First-principles data

lanthanum silver nitride La6Ag2N [No. 14] by DFT-r2SCAN → interstitial electron count per f.u. 0.20
Eu4NiRe2O12 [R3m] by r2SCAN+U → N(EF) with SOC 1.07 per eV per atom
Ba3P2S8 [No. 164] by r2SCAN+rVV10 → VB1–VB2 splitting 0.23 eV
Ni2CuSbO6 [No. 146] by r2SCAN+U → valence-band hole effective mass within the ab plane 8.8 m0, mh* along c 10 m0
intermetallic SrLa8Co4 [No. 87] by DFT-r2SCAN → magnetization M 0.00 μB/atom
NiPo [P63/mmc] by DFT-r2SCAN → average volume per atom 20.2 Å^3/atom
potassium lanthanum cerium telluride K2LaCeTe4 [No. 10] by r2SCAN+rVV10 → average Bader volume of K 22.6 Å3, average Bader volume of La 23.8 Å3, average Bader volume of Ce 23.1 Å3, average Bader volume of Te 53.1 Å3
YSc2S4 [Cmcm] by DFT-r2SCAN → average Bader volume of Y 14.7 Å3, average Bader volume of Sc 10.4 Å3, average Bader volume of S 26.6 Å3
ScNa2SbSe4 [No. 10] by r2SCAN+rVV10 shifted to the HSE06 gap → refractive index approximately perpendicular to (001) at a wavelength of 589 nm 3.01, index of refraction along b at a wavelength of 589 nm 3.84, refractive index at 589 nm for light polarized at 3° to a 4.25
Bi5O7I [No. 12] by r2SCAN+rVV10 → Bi–O nearest-neighbor distance 2.07 Å, O–I nearest-neighbor distance 3.63 Å
lanthanum platinum gold germanide La2PtAu3Ge4 [No. 115] by DFT-r2SCAN → ΔEf -0.71 eV/atom
cesium cerium yttrium telluride Cs3CeY2Te6 [No. 12] by DFT-HSE06 → calculated bandgap 2.02 eV
intermetallic Ta4Mo3 [No. 139] by DFT-r2SCAN → ε2 at 3 eV excluding the intraband (Drude) term 20, ε2 at 5 eV excluding the intraband (Drude) term 18
NbRh6Ir2 [C2/m] by DFT-r2SCAN → optical absorption per unit volume of a small spherical particle in water between 400 and 700 nm 7.8 μm²/μm³, optical absorption per unit volume of a small spherical particle in water between 700 and 1350 nm 1.9 μm²/μm³
rubidium silver molybdenum chloride RbAgMoCl6 [No. 149] by r2SCAN+U+rVV10 → valence-band hole effective mass within the ab plane 4.2 m0, mh* along c 7.0 m0
Sc6PdCu2 [Immm] by DFT-r2SCAN → magnetization M 0.08 μB/atom
intermetallic Ti5Co6Al [No. 71] by DFT-r2SCAN → average Bader volume of Ti 9.6 Å3, average Bader volume of Co 16.7 Å3, average Bader volume of Al 8.0 Å3
zirconium carbide Zr6C5 [No. 12] by DFT-r2SCAN → average volume per atom 14.3 Å^3/atom
titanium cobalt nickel arsenide Ti4CoNiAs2 [No. 6] by DFT-r2SCAN (remark: metallic, and in good metals electrons carry most of the heat) → bulk-to-shear modulus ratio 1.89, P-wave velocity VP 6.36 km s⁻¹, transverse sound velocity 3.54 km s⁻¹, average elastic wave velocity vm 3.95 km s⁻¹, Debye temp. 478 K, minimum lattice thermal conductivity 1.2 W/mK
cesium potassium uranium telluride Cs2KUTe4 [No. 10] by r2SCAN+rVV10 → average Bader volume of Cs 42.3 Å3, average Bader volume of K 21.8 Å3, average Bader volume of U 22.8 Å3, average Bader volume of Te 53.0 Å3
La7Ni2Te2 [Imm2] by DFT-r2SCAN → resistivity × MFP, worst axis 58.2 ×10⁻¹⁶ Ω m², spin polarization of the current 1 %
BaB2O4 [Pbcn] by DFT-r2SCAN → energy above the convex hull 18 meV/atom, cohesive energy per atom 6.57 eV/atom, density 3.75 g/cm³; vs experiment: BaB2O4 (β, R3c): density = 3.85 g/cm³ (single crystal)
cesium magnesium manganese oxide CsMg4Mn6O15 [No. 229] by r2SCAN+U → η of the EFG at Mn 0.00, magnitude of the Mn quadrupole coupling constant 17.1 MHz, highest nuclear quadrupole resonance frequency of manganese 5.12 MHz
Cs2NaVCl6 [Fm-3m] by r2SCAN+U+rVV10 → principal component of the electric field gradient at the cesium site 0.50 ×10²¹ V/m², η of the EFG at Cs 0.00, magnitude of the Cs quadrupole coupling constant 0.041 MHz, highest nuclear quadrupole resonance frequency of cesium 0.009 MHz, principal component of the electric field gradient at the sodium site 0.00 ×10²¹ V/m², principal component of the electric field gradient at the vanadium site 7.36 ×10²¹ V/m²
calcium vanadium nitride Ca7V3N9 [No. 11] by DFT-r2SCAN → average Bader volume of Ca 12.6 Å3, average Bader volume of V 8.4 Å3, average Bader volume of N 17.3 Å3
Ni2HfGa [Fm-3m] by DFT-r2SCAN (remark: metallic, and in good metals electrons carry most of the heat) → Wiedemann–Franz electronic thermal conductivity at 300 K 12 W/mK, bulk-to-shear modulus ratio 4.55, P-wave velocity VP 4.53 km s⁻¹, transverse sound velocity 1.87 km s⁻¹, average elastic wave velocity vm 2.11 km s⁻¹, Debye temp. 263 K, minimum lattice thermal conductivity 0.80 W/mK
TaLiSeS [No. 186] by DFT-r2SCAN → magnitude of the S quadrupole coupling constant 3.15 MHz, highest nuclear quadrupole resonance frequency of sulfur 1.57 MHz
tantalum nickel sulfide TaNiS3 [No. 11] by r2SCAN+rVV10 → D(EF) 0.43 per eV per atom
Pd9SnBi2 [P4/mmm] by DFT-r2SCAN → intensity reflection coefficient at 450 nm 65 %, intensity reflection coefficient at 550 nm 65 %, intensity reflection coefficient at 633 nm 67 %, intensity reflection coefficient at 650 nm 67 %
C14H20O3 [No. 2] by r2SCAN+rVV10 → hole mass mh at 15 degrees from [10−1] 5.1 m0, hole mass mh at 19 degrees from [101] 8.7 m0, hole effective mass at 11° from the b axis 20 m0
Al3CrO6 [R3] by r2SCAN+U → electron band mass 26.00 m0
CaY2Sn9 [P4/mmm] by DFT-r2SCAN → ε′(633 nm) -24, imaginary part of the dielectric function at 633 nm 24